Simulation summary

Crystal, Space group, System, Functional, Remark, Result
"tetragonal SrTiO3(001) (TiO2 termination), clean at the outset, after O→F exchange of 7.4 O per nm² with 2 F per O removed", -, "reaction O(surface) + 2 HF(g) → 2 F(surface) + H2O(g), 1.21 nm² cell", r2SCAN+rVV10, "not checked against measurements; a rebuilt layer, which a real surface needn't reach; the slab may be too thin", mean reaction energy (from zero up to this coverage) -2.21 eV; mean reaction energy (from 5.0 per nm² up to this coverage) -1.74 eV
wurtzite GaN with 8.33% of the anions replaced by P, -, "stress-free, Ga48P4N44 cell", r2SCAN+rVV10, this method missed its lab check, optical permittivity perpendicular to c 5.84; optical permittivity along c 6.14
aqueous [Cr(C3H3O4)(H2O)4]²⁺, -, "octahedral, quartet, ligand bound by 2 carboxyl O, protonated at carboxyl O; ligand, in any protonation state: malonate", B3LYP-D4/C-PCM with no outer waters, -, O-H bond length of the most positive H 0.974 Å; zero-point energy 443.6 kJ/mol; coordination number of Cr 6
alpha-cristobalite SiO2 (101) surface carrying 4.9 × 10¹⁴ single silanols/cm², -, "band of the torsion of OH bonded to Si (mixed with the antisymmetric Si-O stretch of O bonded to two Si; one mode per cell) at the reacting site after the step O-H* + SiMe3(NC4H8) → O-SiMe2(NC4H8)* + CH4, 1.6 nm² cell", r2SCAN+rVV10, such values missed their lab check in r2SCAN+rVV10; the product may have lower forms, harmonic wavenumber 1116 cm-1
Ru(10-10) with 1.1 Cl per nm² on its terrace, -, "etch step *RuCl2 + *Cl → RuCl3(g) (the Ru is an adatom, and takes Cl from the terrace), 0.92 nm² cell", RPBE//r2SCAN+rVV10, not checked against measurements; its electronic state is in doubt; r2SCAN+rVV10's magnetism here may be an artefact; the open-shell product is less sure, "overall barrier (largest rise from any state to a later one, desorption included) 5.39 eV"
adsorbate-free monoclinic WO3(001), -, "reaction H2S → SH* + H* (dissociative adsorption), 1.08 nm² cell", r2SCAN+rVV10, -, length of the new H-O bond in the product 1.03 Å; length of the new S-W bond in the product 2.58 Å
m-ZrO2(-111) fluorinated to 18.0 F per nm², -, "reaction Zr(CH3COO)3* + F* + CH3COOH(g) → Zr(CH3COO)4* + HF(g) at a top Zr atom (originally bonded to 6 F; already out on the surface, 6.4 Å from its lattice site), in a rebuilt form of the surface, 1.33 nm² cell", rev-vdW-DF2//r2SCAN+rVV10, "not checked against measurements; includes a rearrangement of the surface; the surface has many rebuilt forms, and lower ones may exist; the surface is metastable, as it has a lower form", reaction energy of the ligand's uptake 0.17 eV
SiC, "P63mc, #186", "C vacancy at the Si core of the basal 90° Shockley partial, 4H polytype, Burgers vector 1/3⟨1-100⟩, line along ⟨11-20⟩, glide plane (0001), core structure: glide set, with the single-period reconstruction, one defect per 12.3 Å of line", r2SCAN meta-GGA, this method missed its lab check in Si; may include the metastable core's own relaxation, "binding energy to the dislocation (positive if they attract, Fermi level 0.51 eV above the valence band) 1.72 eV; binding energy to the dislocation (positive if they attract, Fermi level 2.07 eV above the valence band) 3.14 eV"